We ran r2SCAN meta-GGA on B2 NiMn [Pm-3m, cubic] and found that its N(E) within ~0.4 eV of E_F is 0.492 states/eV per atom, its spin polarisation in the vicinity of the Fermi level is -37.14 % and its largest atomic spin magnetic moment is 3.855 Bohr magnetons. We ran HSE06 hybrid DFT on a neutral Bi-on-Sn antisite defect (Bi_Sn) in cubic AuSnBi [F-43m, cubic] (vs. pure elements, 24 atoms/cell) (remark: doubtful: it includes the strain energy of another functional's geometry) and found that its ΔE_f is -0.01 eV. When substitutional Ti on the Al site (Ti_Al) (site 1 of 2) in D022 TaAl3 [I4/mmm, tetragonal] (dopant: Ti, 2.08%) is calculated with HSE12s, the N(E) within ~0.4 eV of E_F is 0.160 states/eV per atom. When a neutral P vacancy (V_P) (site 3 of 4) in rhombohedral CdAl4P4Se [R3m, rhombohedral] (40 atoms/cell) is calculated with DFT (PBEsol) (remark: doubtful: the moment doesn't fit the electron count, so bands are partly filled on this k-mesh), the total spin magnetic moment of the cell is 0.778 Bohr magnetons and the largest atomic spin magnetic moment is 0.066 Bohr magnetons. When a neutral Cs vacancy in CsRb2Au3As2 [R-3m] (32-atom cell, from the pure elements) is calculated with DFT (PBEsol), the ΔE_f is 1.99 eV. We ran rMS-RPBEl on tetragonal Rh4Co5 (100) [I4/mmm, tetragonal] (thickness t = 7.7 Å) and found that its net spin moment is 1.38 μB/atom. We ran HSE06 hybrid DFT on trigonal Mg2ScPd2 (10-10) [P-3m1, trigonal] (thickness t = 11.7 Å) and found that its E_vac − E_F is 3.77 eV. We ran HSE06 hybrid DFT on orthorhombic InGa2AsSb2 (100) [Imm2, orthorhombic] (thickness t = 8.6 Å) and found that its surface energy σ is 0.51 J m⁻².